Computed values

| Formula | System | Method | Shortest bond from adsorbate N to surface Co [angstrom] | Largest-magnitude change in C-N bond length on adsorption (signed) [angstrom] |
|---|---|---|---|---|
| NMe3 adsorbed on bare Co(0001) | non-dissociative adsorption, θ = 1.19 nm⁻² | r²SCAN+rVV10 | 2.19 | 0.026 |